Crystal & Space group & System & Method & Remark & Specific surface energy [J/m²] \\
\hline
Ru2TaTi & P4/mmm & (110) face, 6.5 Å film & r2SCAN+rVV10 & doubtful: it includes the strain energy of another functional's geometry & 2.77 \\